1. amorphous InGaZnO<sub>4</sub> quenched at 3 K/ps, In atom (bonded to 5 O; 3.82 Å from the defect) at an O vacancy (charge 0; the missing O was bonded to 1 In, 1 Ga and 2 Zn; nearest metals Ga at 1.5 Å, Zn at 1.5 Å, In at 2.2 Å, Zn at 2.5 Å and Zn at 3.6 Å): HSE06 on r²SCAN geometries (remark: such values missed their lab check, which had only other elements; a learned potential made the glass) quadrupole coupling constant C_Q of ¹¹⁵In -115 MHz